First-principles data

At the DFT-PBEsol level, MgCdPt2In2 (P-4m2) (-1% biaxial strain in the (001) plane) (remark: doubtful) shows an energy relative to the unstrained cell of 1.549 meV/atom.
At the DFT-r2SCAN level, ZnBe<sub>2</sub>Se<sub>2</sub>Te (I-4m2) shows a hole mass (harmonic mean over directions) of 0.326 m_e.